| Compound | Case | Functional | Closest Hf···Ir contact, Hf of the molecule to Ir of the surface [Å] | Closest Cl···Ir contact, Cl of the molecule to Ir of the surface [Å] | Maximum fractional increase in the molecule's Hf-Cl bond length upon adsorption [%] | net Bader charge of the adsorbed molecule [e] |
|---|---|---|---|---|---|---|
| clean iridium (111) surface | HfCl4 adsorbed, supercell area of 1.02 nm² | r2SCAN+rVV10 | 2.54 | 2.46 | 9 | 0.00 |